(110) Co₄NiPd surface in Amm2, 5.4 Å thick by AM05 → vacuum work function 4.30 eV
Hg₅SeTe₅Zn in P1, substitutional Sb on the Te site (site 4 of 5), on 1 of 15 sublattice sites by LDA (remark: doubtful: it includes the strain energy of another functional's geometry) → ΔE_sub 0.87 eV
Br₃CsIn in P1̄ by sX-LDA → computed band gap 3.26 eV
rock-salt CaPo by HSE → Debye temperature from elastic wave velocities 195.5 K